compound	space group	method	EFG tensor eigenvalue Vzz for Mg [×10²¹ V/m²]	asymmetry parameter of the electric field gradient at Mg	Mg NQCC (absolute value) [MHz]	highest zero-field quadrupole resonance frequency of the Mg nuclei [MHz]
MgAl2(PO4)3	Cc	r2SCAN	1.46	0.74	7.01	1.93